Computed values

PBE+D3(BJ) predicts that tetragonal ZnHgI4 (P-4m2) (-2.4% biaxial strain parallel to (001)) has a calculated direct band gap of 1.571 eV.

HSE06@PBE gives tetragonal InGaO3 (I4/mcm) (9 GPa) a calculated direct band gap of 1.796 eV. As measured, InGaO3 (β-Ga2O3 type, C2/m) at ambient pressure has a band gap of 3.3 eV (approximate).

DFT-PBE predicts that monoclinic In3GaAl2N6 (Cm) has a calculated direct band gap of 0.801 eV.

HSE06@PBE predicts that trigonal MgCdHgS3 (P3m1) has a calculated direct band gap of 1.704 eV.